Computed values

| compound | system | theory | remark | IR band intensity per simulation cell (electric field along the surface normal) [km/mol] |
|---|---|---|---|---|
| α-cristobalite SiO2(101) with 4.9 single silanols per nm² | band of the symmetric N-C stretch of CH3 bonded to N (3 modes per cell) at the reacting site after the step O-SiMe3* + Sn(NMe2)4 → O-Sn(NMe2)3* + SiMe3(NMe2) (earlier: SiMe3(NMe2) binds at O-H and loses NMe2 as HNMe2), 1.6 nm² cell | r2SCAN+rVV10 | not checked against measurements; the product may have lower forms | 36 |